Computed values

PBE predicts that Sr2VH6 in #164 has a density of 3.62 g/cm³ and a cohesive energy of 2.85 eV/atom.
r²SCAN predicts that Ru2NbAl in Fm-3m has a density of 9.18 g/cm³, an energy above competing phases of -185 meV/atom, a cohesive energy of 6.40 eV/atom and a states at Fermi level of 0.04 per eV per atom.
r²SCAN gives RaSr2TeO6 in #82 a density of 6.60 g/cm³ and a cohesive energy of 4.93 eV/atom.
r²SCAN predicts that LaZrSb in #139 has a density of 6.88 g/cm³, an energy above competing phases of 71 meV/atom, a cohesive energy of 5.01 eV/atom and a states at Fermi level of 0.78 per eV per atom.
r²SCAN gives MnAg11O2 in #164 a density of 9.55 g/cm³, an energy above competing phases of 23 meV/atom, a cohesive energy of 3.30 eV/atom and a states at Fermi level of 0.30 per eV per atom.
r2SCAN+U gives Cr2F5 in #69 a density of 3.13 g/cm³.
r2SCAN+rVV10 predicts that K2Cu(SO4)2·2H2O in #14 has a density of 2.82 g/cm³, an energy above competing phases of 11 meV/atom and a cohesive energy of 4.15 eV/atom.
In experiments on SbAsS3 (P21/c), the density is 3.92 g/cm³ (getchellite, measured specific gravity). r²SCAN predicts that SbAsS3 in #14 has a density of 3.59 g/cm³, an energy above competing phases of 12 meV/atom and a cohesive energy of 3.08 eV/atom.
PBE predicts that MgZr2Nb in Fm-3m has a density of 5.96 g/cm³, an energy above competing phases of 116 meV/atom, a cohesive energy of 5.11 eV/atom and a states at Fermi level of 1.10 per eV per atom.
r²SCAN predicts that Fe3Al2Ge3 in P-1 has a density of 6.88 g/cm³, an energy above competing phases of 117 meV/atom and a cohesive energy of 4.13 eV/atom.
Measurements on Mo3Al8 (C2/m) find a density of 5.049 g/cm³ (monoclinic, phase stable above 1403 K, X-ray). r²SCAN predicts that Mo3Al8 in C2/m has a density of 5.10 g/cm³, an energy above competing phases of -22 meV/atom, a cohesive energy of 4.52 eV/atom and a states at Fermi level of 0.04 per eV per atom.
r²SCAN predicts that NaMoS2 in #2 has a density of 4.37 g/cm³, an energy above competing phases of 9 meV/atom and a cohesive energy of 4.21 eV/atom.
r²SCAN predicts that Fe3Cr5S12 in #2 has a density of 3.71 g/cm³, an energy above competing phases of 37 meV/atom, a cohesive energy of 4.17 eV/atom and a states at Fermi level of 0.02 per eV per atom.
r²SCAN predicts that CoFeO2 in #39 has a density of 5.27 g/cm³, a cohesive energy of 4.93 eV/atom and a states at Fermi level of 0.10 per eV per atom.
r²SCAN gives La3SiCl3 in #221 (no spin) a density of 4.33 g/cm³, a cohesive energy of 4.84 eV/atom and a states at Fermi level of 0.415 per eV per atom.
Measurements on Rb2CrCl4 (phase not stated) find a density of 2.91 g/cm³. r2SCAN+U predicts that Rb2CrCl4 in #64 has a density of 2.92 g/cm³ and an energy above competing phases of -20 meV/atom.